DFT results

InAl2NP2 in Imm2, no. 44 by PBE0-1/3 => calculated Eg^dir 2.969 eV
Ag2TaAsO6 in P-1, no. 2 by AM05 => calculated Eg^dir 1.857 eV